* cubic bismuth orthosilicate (100)/silica (001) [P4_12_12] heterojunction: r2SCAN+rVV10 with HSE06 band edges (remark: this method missed its lab check) CBM of the film relative to the substrate -0.91 eV
* β-In2S3 (001)/orthorhombic Bi2GeO5 (100) heterojunction: r2SCAN+rVV10 with HSE06 band edges (remark: this method missed its lab check) CBM of the film relative to the substrate -0.12 eV
* monoclinic bismuth scandate (010)/tetragonal InGaAs2 (112) [zincblende (110)] heterojunction: r2SCAN+rVV10 with HSE06 band edges (remark: this method missed its lab check) CBM of the film relative to the substrate 0.67 eV
* cubic bismuth stannate (110)/cubic ScPtSb (110) heterojunction: r2SCAN+rVV10 with HSE06 band edges (remark: this method missed its lab check) CBM of the film relative to the substrate -0.64 eV
* P4mm PbTiO3(210) on Pa-3 PtAs2(100): r2SCAN+rVV10 with HSE06 band edges (remark: this method missed its lab check) CBM of the film relative to the substrate 0.66 eV
* tetragonal calcium peroxide (001)/tetragonal magnesium fluoride (100) heterojunction: r2SCAN+rVV10 with HSE06 band edges (remark: this method missed its lab check) CBM of the film relative to the substrate 0.52 eV
* R3m InGaZnO4(11-20) on I4mm Pb2ZrTiO6(110) [perovskite (100)]: r2SCAN+rVV10 with HSE06 band edges (remark: this method missed its lab check) CBM of the film relative to the substrate -0.83 eV
* hexagonal CaAgAs (10-10)/silica (100) [P4_32_12] heterojunction: r2SCAN+rVV10 with HSE06 band edges CBM of the film relative to the substrate -2.91 eV
* I4mm Pb2ZrTiO6(110) [perovskite (100)] on P21/c Ca3WO6(001): r2SCAN+rVV10 with HSE06 band edges (remark: this method missed its lab check) CBM of the film relative to the substrate -0.23 eV
* cubic lead sulfide (100)/trirutile magnesium tantalate (100) heterojunction: r2SCAN+rVV10 with HSE06 band edges (remark: this method missed its lab check) CBM of the film relative to the substrate -0.84 eV
* spinel magnesium scandium sulfide (110)/cubic lead selenide (110) heterojunction: r2SCAN+rVV10 with HSE06 band edges (remark: this method missed its lab check) CBM of the film relative to the substrate 0.63 eV
* cubic lutetium oxide (110)/cubic lead sulfide (110) heterojunction: r2SCAN+rVV10 with HSE06 band edges (remark: this method missed its lab check) CBM of the film relative to the substrate 2.93 eV
* zircon-type gadolinium vanadate (110)/cubic lead selenide (100) heterojunction: r2SCAN+rVV10 with HSE06 band edges (remark: 4f levels left out; this method missed its lab check) CBM of the film relative to the substrate 0.21 eV
* cubic lead telluride (100)/cubic calcium sulfide (100) heterojunction: r2SCAN+rVV10 with HSE06 band edges (remark: this method missed its lab check) CBM of the film relative to the substrate -2.03 eV
* tetragonal barium titanate (110)/rhombohedral Sb2TeSe2 (0001) heterojunction: r2SCAN+rVV10 with HSE06 band edges (remark: this method missed its lab check) CBM of the film relative to the substrate 0.99 eV
* monoclinic bismuth oxide (010)/trigonal tellurium (10-10) heterojunction: r2SCAN+rVV10 with HSE06 band edges (remark: this method missed its lab check) CBM of the film relative to the substrate 0.96 eV
* tetragonal bismuth oxyselenide (112)/orthorhombic AlInN2 (110) [wurtzite (10-10)] heterojunction: r2SCAN+rVV10 with HSE06 band edges CBM of the film relative to the substrate -1.32 eV
* tetragonal magnesium fluoride (110)/tetragonal bismuth oxyselenide (101) heterojunction: r2SCAN+rVV10 with HSE06 band edges (remark: this method missed its lab check) CBM of the film relative to the substrate 3.00 eV
* R-3m NaInS2(10-14) on R-3m Bi2GeTe4(0001): r2SCAN+rVV10 with HSE06 band edges (remark: this method missed its lab check) CBM of the film relative to the substrate 1.85 eV
* tetragonal barium triselenide (101)/monoclinic bismuth oxide (10-1) heterojunction: r2SCAN+rVV10 with HSE06 band edges CBM of the film relative to the substrate -0.37 eV
* Fm-3m Cs2TeCl6(110) on Fm-3m PbSe(110): r2SCAN+rVV10 with HSE06 band edges (remark: this method missed its lab check) CBM of the film relative to the substrate 0.86 eV
* cubic beryllium sulfide (111)A/cubic boron arsenide (111)B heterojunction, lattice match 4: r2SCAN+rVV10 (remark: not checked against measurements) CBM of the film relative to the substrate 0.47 eV
* cubic YAG (110)/orthorhombic zinc monoantimonide (010) heterojunction: r2SCAN+rVV10 with HSE06 band edges (remark: this method missed its lab check) CBM of the film relative to the substrate 2.14 eV
* R-3m GeSb2Te4(0001) on I41/amd CaCrO4(100): r2SCAN+rVV10 with HSE06 band edges (remark: this method missed its lab check) CBM of the film relative to the substrate -0.03 eV